| crystal | symmetry | case | method | remark | result |
|---|---|---|---|---|---|
| MgZnSnGeO6 | R3 | - | r2SCAN | - | computed band gap 3.14 eV |
| AuLiTe4 | P2/c | (010) face, d_slab = 13.1 Å | PBE | - | computed band gap 0.52 eV |
| NiSi2 | P-3m1 | (11-20) surface, 5.7 Å film | PBE | doubtful: it includes the strain energy of another functional's geometry | surface energy 1.15 J/m2 |
| InGa2Sb3Te9 | - | two-dimensional crystal | PBEsol | doubtful | work function 4.99 eV |